Computed values

Formula; Symmetry; Method; Remark; Direct optical absorption onset E_onset at 1 μm⁻¹ [eV]; Theoretical absorption edge offset above E_g [eV]; Direct optical absorption onset E_onset at 10 μm⁻¹ [eV]; Direct optical absorption coefficient α at λ = 589 nm [per μm]; Photovoltaic efficiency limit of a 0.5 μm film from direct optical transitions [%]
Mg2(PO4)Cl; Pna21; r2SCAN shifted to the HSE06 gap; -; 7.12; 0.26; 8.25; 0.00; 0.0
KYPdCl6; P312, No. 149; r2SCAN+rVV10 shifted to the HSE06 gap; -; 2.82; 0.07; 3.61; 0.00; 3.1
CsNdP4O12; P21/c; r2SCAN shifted to the HSE06 gap; 4f levels left out; 7.88; 0.34; 8.21; 0.00; 0.0
BaBeBr4; Pnna; r2SCAN+rVV10 shifted to the HSE06 gap; -; 6.15; 0.37; 6.56; 0.00; 0.0
C12H8Ag2FeN8; C2/c, No. 15; r2SCAN+rVV10 shifted to the HSE06 gap; -; 3.16; 0.06; 3.25; 0.00; 3.0
FrGdW2O8; C2/c, No. 15; r2SCAN+U shifted to the HSE06 gap; -; 5.06; 0.15; 5.25; 0.00; 0.0
CsLaSnBr6; P312, No. 149; r2SCAN+rVV10 shifted to the HSE06 gap; -; 4.11; 0.01; 4.25; 0.00; 0.0
Li2VO2(PO4); Pna21, No. 33; r2SCAN shifted to the HSE06 gap; -; 4.97; 0.10; 5.19; 0.00; 0.0